When the recoil ejection of H from the surface of H-terminated Si(111) with an additional 3.5 H per nm² (kick along the outward normal to the H atom, which has 1 H-Si bond to the surface and is outermost, 1.15 nm² cell at 0 K) is calculated with r²SCAN molecular dynamics (remark: not checked against measurements), the estimated final outward KE of ejected H following a recoil of 4.112 eV is 0.13 eV and the estimated final outward KE of ejected H following a recoil of 5.399 eV is 1.54 eV.

When the recoil ejection of H from the surface of amorphous Si₂N₂O with 1.7 NH₂, 3.4 OH and 3.4 NH per 100 Å² (kick along the outward normal to the H atom, which has 1 H-N bond to the surface and is outermost, 1.18 nm² cell at 0 K) is calculated with r²SCAN molecular dynamics (remark: not checked against measurements; a learned potential made the glass), the estimated final outward KE of ejected H following a recoil of 5.65 eV is 0.21 eV and the estimated final outward KE of ejected H following a recoil of 7.37 eV is 2.04 eV.